Simulation summary

tetragonal (P42/nmc) HfO2 with In on 6.25% of the cation sites and Ta on 6.25% of the cation sites, stress-free, one quasi-random Hf28In2Ta2O64 cell / HSE06 on r2SCAN+rVV10 geometries (remark: not checked against measurements) / calculated bandgap energy (counting any defect levels) 5.43 eV
F on O's site in amorphous InGaZnO4 of low density (5.24 g/cm³), at an O site originally bonded to Zn at 2.02 Å, Zn at 2.04 Å, In at 2.22 Å, In at 2.23 Å / DD-PBE0 (remark: a learned potential made the glass; not checked against measurements; one site in one model) / (+1/−1) level's depth below the conduction band minimum -0.03 eV
bare anatase TiO2(101), etch step NF3(g) → F (on 1 Ti) + F (on 2 Ti) + NF (on 1 O), which frees NOF (NF3 breaking its N-F bond), 1.16 nm² cell / rev-vdW-DF2//r2SCAN+rVV10 (remark: not checked against measurements) / activation energy E_a, referenced to the adsorbed state 0.53 eV / transition state energy with respect to the separated reactants 0.24 eV / activation energy of the reverse reaction 3.92 eV / overall energy barrier (largest energy rise from any state to any later state) 0.53 eV
aqueous conversion of [Co(CN)(H2O)5]⁺ (octahedral, quartet, ligand bound by 1 C) to [Co(CN)(H2O)4]⁺ (trigonal bipyramidal, quartet, ligand bound by 1 C), balanced by liquid water; ligand, in any protonation state: cyanide / r2SCAN-D4/SMD//B3LYP-D4 with no outer waters (remark: not checked against measurements) / Gibbs energy change under standard-state conditions at 25 °C 15.4 kJ/mol
monoclinic HfO2 (P21/c), Al on Hf's site next to a vacancy of O, charge 0, spin 1/2, on the O site with 3 Hf at a mean 2.08 Å, about C1 symmetry, nucleus: O with 1 Al at 1.84 Å and 2 Hf at 2.04 to 2.14 Å, 4.02 Å from the atom with the most spin / HSE06 hybrid DFT / ¹⁷O isotropic hyperfine coupling constant -11.3 MHz / A_dip(¹⁷O) (A∥ = A_iso + 2A_dip) -1.45 MHz / quadrupolar coupling constant χ of oxygen-17 -1.48 MHz / electric field gradient asymmetry parameter 0.36 / integrated spin magnetization in the atom's Voronoi volume 0.026 electrons / s-projected spin magnetization within the atom's PAW sphere 0.001 electrons
clean Si(111)-2×2 with adatoms, reaction SiH3CH3(g) → SiH3* + CH3* (dissociative adsorption; SiH3 goes to the Si rest atom and CH3 to the Si adatom) at an adatom and the nearest rest atom (bare Si and bare Si), lateral cell size 1.54 nm² / r2SCAN+rVV10 / length of the new Si-Si bond in the product 2.35 Å / final-state C–Si bond length (new bond) 1.87 angstrom
alpha-quartz SiO2, F substituting for O complexed with a Si vacancy, charge +1, atom: Si with 1 F at 1.58 Å and 3 O at 1.61 to 1.62 Å, 1.6 Å from the defect / r2SCAN ΔSCF (remark: such values missed their lab check; the frozen core may make Si's shifts 10 to 20% too large) / final-state contribution to the Si 2p core-level shift relative to the perfect crystal 0.16 eV
wurtzite GaN (P63mc), H migration by the interstitial mechanism, path: the lowest for long-range travel within one plane, charge +1 / DFT (PBEsol) (remark: not checked against measurements) / E_m 0.80 eV
monoclinic ZrO2, V_{O}-mediated Cl_{O} diffusion, path: the lowest for long-range travel within one plane, charge +1 / HSE06 hybrid DFT (remark: a rival form or path lies close; not checked against measurements) / migration volume (positive if pressure raises the barrier) 1.9 Å^3 / strain derivative of the migration barrier for biaxial strain in the (001) plane (tensile positive) -12 meV/% / strain derivative of the migration barrier for uniaxial stress along [100] (tensile strain positive) -21 meV/%
non-crystalline In-Zn oxide of metal composition In:Zn = 1:5, Zn atom (neighbours O at 1.95, 1.97 and 2.15 Å; H at 1.61 Å; nearest metal Zn at 2.68 Å; 1.61 Å from the defect) at interstitial H (charge -1; as H on metal; nearest metals Zn at 1.6 Å, Zn at 1.7 Å, Zn at 2.7 Å, Zn at 2.8 Å and In at 2.8 Å) / LAK ΔSCF on r2SCAN geometries (remark: not checked against measurements; a learned potential made the glass; usually not the lowest form at this charge; without the cell's charged background, about 0.2 eV higher per unit of positive charge) / XPS chemical shift ΔE_b of the Zn 2p level relative to its mean in the defect-free film 0.11 eV
the gas-phase ion-pair formation e⁻ + 2-C5F8 → CF3CCCF2CF2⁺ + F⁻ + e⁻, parent molecule: octafluoro-2-pentyne / B2GP-PLYP-D3(BJ)//ωB97X-D3(BJ) (remark: not checked against measurements) / 0 K thermochemical limit for the reaction 10.82 eV
SiBr3N(CH3)2* → SiBr2N(CH3)2* + Br* on the Si-terminated (10-11) surface of hexagonal MoSi2 / rev-vdW-DF2 (remark: this method missed its lab check; the saddle is mainly another motion than the bond's breaking) / E_TS − E_IS, with the adsorbed reactant as initial state 0.62 eV / E_TS relative to the gas-phase reactant -0.11 eV
gaseous PtO(OH), name: hydroxooxoplatinum / ωB97M-V//ωB97X-D3(BJ) / electronic spin-state splitting E_quartet − E_doublet 0.32 eV
gaseous ZrCpH, name: (cyclopentadienyl)hydridozirconium / binary-encounter-Bethe (BEB) theory on Hartree-Fock orbitals with an ωB97M-V threshold (remark: not checked against measurements; Hartree-Fock's electronic state may differ from DFT's) / total electron ionization (EI) cross-section maximum 16.7 Å² / electron energy at the ionization cross section maximum 66 eV
4H-SiC, F substituting for C complexed with a C vacancy, 4H polytype, charge +2, spin 1/2, on the quasi-cubic site of C and the quasi-cubic site of C, about C1 symmetry, nucleus: C with 4 Si at 1.86 to 1.90 Å, 4.85 Å from the atom with the most spin / DD-PBE0 on HSE06 geometries / isotropic HFCC for ¹³C 24.6 MHz / dipolar ¹³C hyperfine coupling constant T (A∥ = a_iso + 2T) 4.79 MHz / integrated spin magnetization in the atom's Voronoi volume 0.050 electrons
SiF4 adsorbed on Ru/Si-terminated CsCl-type RuSi(110) / rev-vdW-DF2 / r(F–Si) within the adsorbate 1.57 angstrom
adsorbed layer of I atoms on Al/Rh-terminated RhAl(110), lateral cell area: 1.01 nm² / rev-vdW-DF2 / work function of the adsorbate-covered surface at 6.9 per nm² 5.21 eV / mean atoms-in-molecules (Bader) net charge per adsorbate at 6.9 per square nanometre -0.39 e / work function of the adsorbate-covered surface at 7.9 per nm² 4.93 eV / mean atoms-in-molecules (Bader) net charge per adsorbate at 7.9 per square nanometre -0.40 e
fcc Ir Σ3 (112)[1-10] symmetric tilt grain boundary / DFT (PBEsol) (remark: not checked against measurements) / separation work 5.26 J/m²
MoCl5 adsorbed on Mo(110) precovered with 14.3 Zn per nm², 1.12 nm² cell / RPBE//rev-vdW-DF2 (remark: the same calculation in rev-vdW-DF2 missed its lab check on clean surfaces) / adsorbate binding energy (negative = attractive) -1.27 eV
zinc blende SiGe, Ge vacancy complexed with a Si vacancy, an ordered alloy, charge -3, spin 1/2, about C1 symmetry, nucleus: Si with 3 Ge at 2.41 to 2.51 Å, 4.28 Å from the atom with the most spin / PBEsol on HSE06 geometries (remark: sensitive to the k-mesh) / integrated spin magnetization in the atom's Voronoi volume 0.048 electrons
clean (110) facet of W, reaction MoCl5 → MoCl4* + Cl* at a full inhibitor layer of aniline (bound by aniline → C6H6N* + ½ H2; 2.0 per nm²), less one molecule per cell,, slab cell with a surface area of 1.48 nm² / r2SCAN+rVV10 / Bader charge on the reacting Mo atom in the transition state 1.09 e / Bader charge on the reacting Cl atom in the transition state -0.62 e
a free-standing (010) film of 8 cation layers cut from monoclinic (P21/c) Hf0.5Zr0.5O2, Hf and Zr in alternate planes, bare / one-shot HSE06 on r2SCAN+rVV10 orbitals and geometries (remark: not checked against measurements; the k-mesh can miss a band edge) / electron affinity (EA) from the bulk conduction band minimum, higher-vacuum-level face 3.45 eV / electron affinity (EA) based on the bulk conduction band edge, on the side where the vacuum level is lower 3.42 eV
c-BN, interstitial Ru atom, each chemical potential set to the energy per atom of the pure element / rev-vdW-DF2 with HSE06 band edges (remark: a lower state may be missing; an unsure finite-size correction; not checked against measurements) / formation energy ΔE_f with the Fermi level at the center of the bandgap 17.58 eV / most stable charge state with the Fermi level at midgap 2 e
Si3≡Si• dangling bond near the HfO2/Si(001) interface, d = 0.7 Å into Si, interface 2: lower Si(001)/HfO2 / HISS (remark: one site in one model; the same calculation in HSE06 failed its lab check) / effective electron correlation energy, U_eff, of the defect in charge state 0 0.27 eV